monoclinic P21/c ZrO2 co-doped with Ca (6.25%) and Nb (12.5%) on the cation sublattice, σ = 0, single SQS configuration, Zr26Nb4Ca2O64; LDA (remark: not checked against measurements); shortest edge length of the pseudo-cubic unit cell 5.079 Å; intermediate pseudocubic lattice parameter 5.176 Å; largest of the three pseudocubic cell lengths 5.224 Å
clean NiSi(010) (Pnma setting, b the shortest axis), C atom (bonded to H, N and C, and to Si of the surface) of intact adsorbed pyrrole, adsorbed at a surface density of 0.89 × 10¹⁴ per cm²; r2SCAN ΔSCF on r2SCAN+rVV10 geometries (remark: its lab check passed, but had no case like this; the thin slab distorts; the surface is metastable, as it has a lower form); binding energy of the C 1s photoemission line (zero at the Fermi level, calibrated using one measured line) 285.41 eV
bare RuAl(110), ordered monolayer of the carboxylic acid C5H10O2 (R-COOH → RCOO* + ½ H2, R = butyl), 3.19 molecules per nm², 2 per cell; optB88-vdW on rev-vdW-DF2 geometries (remark: not checked against measurements; r2SCAN+rVV10's magnetism here may be an artefact; noisy by about 0.05 eV); bare-substrate work function 4.92 eV
individual Zn atom on an uncovered InP(110) substrate; transition-state theory on rev-vdW-DF2 with r2SCAN+rVV10's prefactor (remark: the same calculation in r2SCAN+rVV10 missed its lab check on barriers; the adatom is metastable, as it's lower once it enters or rearranges the surface); k_hop,2 per path, second-easiest direction (T = 25 °C) 1600 s⁻¹; k_hop,2 per path, second-easiest direction (T = 100 °C) 200000 s⁻¹; k_hop,2 per path, second-easiest direction (T = 250 °C) 4.8e+07 s⁻¹; k_hop,2 per path, second-easiest direction (T = 400 °C) 1e+09 s⁻¹
amorphous In-Ga-Zn oxide (In:Ga:Zn = 5:1:6), O atom (bonded to 1 In and 3 Zn at 1.89 to 2.12 Å), defect-free, quenched sample 7; HSE06 on r2SCAN geometries (remark: such values missed their lab check; a learned potential made the glass); oxygen-17 quadrupolar coupling C_Q 3.32 MHz
ZnO, V_Zn-Ag_Zn associate, charge 0, spin 1/2, about Cs symmetry, nucleus: Zn with 4 O at 1.94 to 2.01 Å, 2.01 Å from the atom with the most spin; r2SCAN on HSE06 geometries (remark: the isotropic part lacks core polarization); ⁶⁷Zn Fermi contact parameter a -18.6 MHz; ⁶⁷Zn dipolar hyperfine coupling T (A∥ = a_iso + 2T) -2.00 MHz
SiH2I2* ⟶ SiH2I* + I* on a 5.9 nm⁻² I-precovered, Si-terminated Mo3Si(110) surface, cell cross-section 1.35 nm^2; harmonic transition-state theory on RPBE//rev-vdW-DF2 (remark: any barrier to entering the layer is left out; only an estimate, as no saddle converged); log10 of the probability of reaction per impinging gas molecule at 300 °C, provided the layer does not block it -30.2
B on Si's site with added H near the interface of pseudomorphic Si0.75Ge0.25 on Si(001), distance from interface 1 into the Si0.75Ge0.25: 7.6 Å; HISS (remark: one site in one model; not checked against measurements); passivation reaction energy E_r (products minus reactants) using H2 molecules as the reference, with the Fermi level halfway between the Si0.75Ge0.25 band edges 0.56 eV
Si, V_Si-S_Si associate, lowest-energy configuration for each charge state; r2SCAN (remark: the spin is unsure); lowest eigenvalue of the elastic dipole tensor in charge state 0 (positive for lattice expansion) -28.4 eV; intermediate principal elastic dipole component, charge 0 (sign convention: positive = expansive) -9.4 eV; largest eigenvalue of the defect force-dipole tensor at charge 0 (positive when the defect expands the lattice) -1.7 eV
gas-phase ligand exchange between In(C2H5)Cl2 and Zn(C2H5)2 to form In(C2H5)2Cl and Zn(C2H5)Cl; ωB97X-D3(BJ); length of the reacting In–Cl bond in the first reactant 2.31 Å; In–Cl Mayer bond order in the first reactant (reacting bond) 1.00; q_Hirshfeld(In) in the first reactant 0.62 e; Zn–C interatomic distance for the bond undergoing reaction in the second reactant 1.96 Å; Mayer bond order of the second reactant's reacting zinc–carbon bond 0.97; Hirshfeld charge on Zn in the second reactant 0.48 e
AlAs (space group F-43m), Zn on Al's site at the Al core of the 90° Shockley partial, Burgers vector 1/6⟨112⟩, line along ⟨110⟩, glide plane (111), core structure: glide set, with the double-period reconstruction, one defect per 16.1 Å of line; r2SCAN (remark: not checked against measurements); ε(0/-1) − E_VBM in the bulk 0.10 eV
the aqueous cleavage of the Si-O bond of Si(OSiH3)(OH)2-OSiH3 (a cluster model of SiO2) by H3PO4, 4 further explicit waters, etchant at 1 mol/L, associative path; ωB97M-V/C-PCM//B3LYP-D4 (remark: this method missed its lab check); ΔG of the reactant complex vs. separated reactants (25 °C) 17.5 kJ/mol; Gibbs free energy change at 25 °C from the separated reactants to transition state 1 (Si-O bond-forming step) 55.3 kJ/mol; ΔG for forming the first intermediate, an adduct, from the separate reactants at 25 °C 47.9 kJ/mol; ΔG of the second intermediate vs. separated reactants (adduct, 25 °C) 71.8 kJ/mol; relative Gibbs energy of the post-reaction complex (25 °C, separated reactants as zero) 32.5 kJ/mol